DFT results

formula & case & functional & remark & base-10 logarithm of the binding constant K at 25 °C \\
\hline
ligand substitution reaction [In(H$_{2}$O)$_{6}$]³⁺ + C$_{3}$H$_{10}$N$_{2}$ → [In(C$_{3}$H$_{11}$N$_{2}$)(OH)(H$_{2}$O)$_{4}$]³⁺ + H$_{2}$O in water & ligand, in any protonation state: 1,3-diaminopropane & ωB97M-V/SMD//B3LYP-D4 with 12 explicit outer waters plus a DLPNO-CCSD(T) correction found without them & the same calculation in ωB97M-V/SMD missed its lab check; the method's mean absolute error on like measurements is 2.3 log units & 12.8 \\
aqueous equilibrium [LaF4(H2O)3]⁻ + F⁻ ⇌ [LaF5]²⁻ + 3 H2O & - & PBE0-D3(BJ)/SMD//B3LYP-D4 with no outer waters & the same calculation in ωB97M-V/SMD missed its lab check; the method's mean absolute error on like measurements is 8.8 log units & 11.3 \\